DFT results

At the rev-vdW-DF2 level, an ordered monolayer of the phosphonic acid C8H19O3P (R-PO(OH)2 → RPO3* + H2, R = octyl) on bare Cu(111) surface (surface density 5.21 molecules per nm², 2 in each cell) (remark: this kind of calculation missed its lab check; includes a rearrangement of the surface) shows a d_SAM (top uncoated-surface atom to top adsorbate atom, excl. H) of 12.0 Å.